## rock-salt HfC [Fm-3m], (110) surface, 6.5 Å film
DFT (LDA) results
vacuum work function: 3.62 eV
measured: HfC (Fm-3m): work function 3.47 eV (298 K)

## AlAs2Ga3N2 [P3m1], Sn at the Al position, 1-in-4 replacement
DFT (PBE) results
mean density of states in a window of roughly ±0.4 eV centred on EF: 0.133 states/eV per atom

## In2Ge2O7 [Fd-3m], neutral O vacancy (4-fold site), 44-atom cell
HSE06@PBE results
remark: doubtful
calculated largest energy gap near the Fermi level: 2.461 eV
measured: undoped In2Ge2O7 (C2/m): band gap 4.43 eV

## ordered Si0.5Ge0.5 [P-3m1], -1.2% biaxial strain in the (0001) plane
DFT (PBEsol) results
unit cell dimension a: 3.869 angstrom
unit-cell parameter c: 12.96 angstrom

## TbVO4 [I41/amd]
hybrid DFT (HSE06) results
maximum spin magnetic moment on a single atom: 5.893 μ_B

## rock-salt NTi [Fm-3m], neutral Ti vacancy, Ti-rich limit, 32-atom supercell
DFT (PBE) results
defect formation energy: 3.40 eV

## Rh2Sn [Pnma], (010) facet, 6.3 Å slab
revPBE results
mean density of states in a window of roughly ±0.2 eV centred on EF: 1.028 states/eV per atom

## C2TaZr [R-3m], (10-10) facet, 3.7 Å slab
DFT (PBE) results
mean density of states in a window of roughly ±0.2 eV centred on EF: 0.357 states/eV per atom

## SSe2Zn3 [P3m1], neutral interstitial Cu, 24-atom supercell, elemental reference states
DFT (r2SCAN) results
remark: doubtful: it includes the strain energy of another functional's geometry
defect formation energy: 2.76 eV

## Sc2CO [R-3m], neutral Sc vacancy, 28-atom cell, from the pure elements
DFT (PBEsol) results
defect formation energy: 7.03 eV

## Si2TaTi [P-6m2], (010) facet, 4.4 Å slab
DFT (r2SCAN) results
vacuum work function: 3.46 eV

## ordered SnS1.25Se0.75 [P1], I at the Se position (site 1 of 3), 1-in-6 replacement
r2SCAN+rVV10 results
remark: doubtful: it includes the strain energy of another functional's geometry
ΔE_sub: 0.19 eV